MnRhCoAl in P42/mmc; r2SCAN; atomic volume 12.6 Å³/atom
La2FeCoO6 in R-3, under uniaxial strain of -0.75% in the [0001] direction; r²SCAN+SOC; highest spin magnetic moment among all atomic sites 3.934 Bohr magnetons; largest orbital moment magnitude on any atom 0.017 Bohr magnetons
ordered Ba0.5Sr0.5Cl2 in P4/mmm; mBJ (remark: doubtful); orientationally averaged effective hole mass (harmonic average) 1.462 m₀
ScIrRu2 in P4/mmm; PBEsol; elastic modulus C13 203.2 GPa; elastic modulus C33 305.1 GPa; elastic modulus C44 134.2 GPa; ν_H 0.325; polycrystalline longitudinal sound velocity 5.439 km/s; speed of sound (shear waves, polycrystal) 2.767 km/s
LaRu2GeSi in I4mm, +2.25% biaxial strain in the (001) plane, other dimensions held; r2SCAN; average nearest-neighbor distance 2.592 Å; minimum first-shell distance around Ru 2.398 Å; longest center-to-vertex distance in the Ru coordination polyhedron 2.474 Å
Mg4ZnSe5 in R-3m; BEEF-vdW; orientationally averaged effective hole mass (harmonic average) 0.627 m₀
r-boron nitride, [1-100], [11-20] shear strain component = +4.5%; HSE06+BSE; E_B of the lowest-lying direct exciton 0.857 eV; lowest dipole-allowed exciton energy 5.150 eV; index of refraction at 589 nm (excitons included) 2.203; vs experiment: unstrained BN (hexagonal, P63/mmc): exciton binding energy = 130 meV; unstrained BN (zincblende, F-43m): refractive index = 2.117 (visible range)
CrPt3Se8 in C2/m; r²SCAN+rVV10; lattice parameter along the a axis 10.44 Å; unit-cell parameter b 7.430 Å; c-axis length 8.282 Å; D_calc 8.448 g/cm^3; average nearest-neighbor distance 2.513 Å; conventional-cell β 129.0 deg